DFT results

We ran r2SCAN+U on Yb2CoFeO6 [C2/m] and found that its mean Bader charge (Yb) is 2.15 e, its mean Bader charge (Co) is 1.53 e, its mean Bader charge (Fe) is 1.90 e and its mean Bader charge (O) is -1.29 e.

We ran r2SCAN on tetragonal MgLa5S8 [I-4] and found that its mean Bader charge (La) is 1.84 e, its mean Bader charge (Mg) is 1.70 e and its mean Bader charge (S) is -1.36 e.